DFT results

Formula  Space group  Theory  Result  observed
ZrRuSi2  R-3m  PET-OMat-S (machine-learned potential)  lowest optical-branch frequency at the BZ center (negative for an imaginary mode) 143.4 cm⁻¹  -
monoclinic InO<sub>4</sub>V  C2/m  r2SCAN meta-GGA  static k value 10  -
ordered Hf<sub>0.75</sub>Ti<sub>0.25</sub>O<sub>2</sub>  P-43m  HSE06+BSE  exciton binding energy (lowest direct state) 0.766 eV; photon energy of the first optically allowed exciton resonance 4.548 eV; real part of the complex refractive index at 589 nm with excitonic effects 2.323  -
BrK  P4<sub>2</sub>/mnm  DFT (PBEsol)  lowest optical-branch frequency at the BZ center (negative for an imaginary mode) 14.00 cm⁻¹; ε<sub>∞</sub> (isotropic average) 2.036; directionally averaged long-wavelength refractive index 1.427; Δn (n<sub>e</sub> − n<sub>o</sub>) 0.003  BrK (Fm-3m): electronic permittivity = 2.34, refractive index = 1.539 (at 1701.2 nm, 295.15 K)